Calculated properties

r2SCAN+rVV10 predicts that a germanium dangling bond backed by three germanium atoms near the interface between nitrided GeO₂ and (001) germanium (0.9 Å into the Ge from interface 2, total charge 0, reaction: Ge• + H2 → Ge-H + H) (remark: one path at one site in one model; the released atom ends up bonded, not free; not checked against measurements) has an EIS − E(DB⁰) − E(H₂, gas) of -0.11 eV, a saddle-point energy relative to the neutral dangling bond and H₂ at infinite separation of 1.51 eV, an energy of the final state with respect to the neutral dangling bond plus free H₂ of 0.76 eV and an asymptotic reaction energy (separated reactants to separated products) of 1.72 eV.
r2SCAN+rVV10 predicts that a C dangling bond back-bonded to three Si atoms near the interface of SiO₂ on the polar faces of 4H-SiC (model 2) (0.8 Å into the 4H-SiC from interface 2, the C face, (000-1), of 4H-SiC against SiO2, total charge 0, reaction: C• + H2 → C-H + H) (remark: one path at one site in one model; the same calculation in HSE06 missed its lab check) has an EIS − E(DB⁰) − E(H₂, gas) of -0.01 eV, a saddle-point energy relative to the neutral dangling bond and H₂ at infinite separation of 0.78 eV, an energy of the final state with respect to the neutral dangling bond plus free H₂ of 0.16 eV and an asymptotic reaction energy (separated reactants to separated products) of 0.31 eV.
RPBE predicts that a Si dangling bond (backed by three Si) near the interface of HfO2/SiO2 on Si(001) (model 2) (0.6 Å into the Si from interface 1, the upper (001) face of Si against SiO2, total charge 0, reaction: Si• + H2 → Si-H + H) (remark: one path at one site in one model; the same calculation in HSE06 missed its lab check) has an EIS − E(DB⁰) − E(H₂, gas) of 0.10 eV, a saddle-point energy relative to the neutral dangling bond and H₂ at infinite separation of 1.37 eV and an asymptotic reaction energy (separated reactants to separated products) of 1.26 eV.
HISS gives a near-interface Si DB (back bonds to 2 Si + 1 Ge) in nitrided SiO₂/strained Si₀.₇₅Ge₀.₂₅(110) (lattice-matched to Si) (0.9 Å into the Si0.75Ge0.25 from interface 2, total charge 0, reaction: Si• + H2 → Si-H + H) (remark: one path at one site in one model; the released atom ends up bonded, not free; the same calculation in HSE06 missed its lab check) an EIS − E(DB⁰) − E(H₂, gas) of 0.00 eV, a saddle-point energy relative to the neutral dangling bond and H₂ at infinite separation of 1.17 eV, an energy of the final state with respect to the neutral dangling bond plus free H₂ of 0.27 eV and an asymptotic reaction energy (separated reactants to separated products) of 1.03 eV.
LC-ωPBE gives a Si dangling bond (backed by three Si, a centre of the Pb family) near the interface of SiO2 on Si(001) (model 4) (1.3 Å into the Si from interface 1, total charge 0, reaction: Si• + H2 → Si-H + H) (remark: one path at one site in one model; the released atom ends up bonded, not free; the same calculation in HSE06 missed its lab check) an EIS − E(DB⁰) − E(H₂, gas) of 0.43 eV, a saddle-point energy relative to the neutral dangling bond and H₂ at infinite separation of 1.31 eV, an energy of the final state with respect to the neutral dangling bond plus free H₂ of 0.72 eV and an asymptotic reaction energy (separated reactants to separated products) of 1.00 eV.
RPBE gives a near-interface Ga dangling bond backed by three N, SiO₂ on GaN(11̄00) (0.7 Å into the GaN from interface 1, total charge 0, reaction: Ga• + H2 → Ga-H + H) (remark: one path at one site in one model; not checked against measurements) an EIS − E(DB⁰) − E(H₂, gas) of 0.81 eV and an asymptotic reaction energy (separated reactants to separated products) of 1.58 eV.
r2SCAN+rVV10 predicts that a dangling bond on an N atom bonded to three Ga, near the Si₃N₄–GaN(11̄00) interface (1.0 Å into the GaN from interface 2, total charge 0, reaction: N• + H2 → N-H + H) (remark: one path at one site in one model; the start was held apart, and is no minimum; not checked against measurements) has an EIS − E(DB⁰) − E(H₂, gas) of 0.90 eV.
HSE06 predicts that a near-interface N dangling bond with two Si back bonds for Si₃N₄ on polar-oriented Al₀.₂₅Ga₀.₇₅N (2.7 Å into the amorphous Si3N4 from interface 1, the metal face, (0001), of Al0.25Ga0.75N against Si3N4, total charge 0, reaction: N• + H2 → N-H + H) (remark: one path at one site in one model; the dangling bond's spin starts on another atom; the released atom ends up bonded, not free; not checked against measurements) has an EIS − E(DB⁰) − E(H₂, gas) of 0.84 eV, an energy of the final state with respect to the neutral dangling bond plus free H₂ of -0.84 eV and an asymptotic reaction energy (separated reactants to separated products) of -0.29 eV.
r2SCAN predicts that Si dangling bond back-bonded to two N and one O near the Si₂N₂O/Si(001) interface (3.5 Å into the amorphous Si2N2O from interface 1, total charge 0, reaction: Si• + H2 → Si-H + H) (remark: one path at one site in one model; not checked against measurements) has an EIS − E(DB⁰) − E(H₂, gas) of 0.59 eV, a saddle-point energy relative to the neutral dangling bond and H₂ at infinite separation of 0.83 eV, an energy of the final state with respect to the neutral dangling bond plus free H₂ of 0.75 eV and an asymptotic reaction energy (separated reactants to separated products) of 0.58 eV.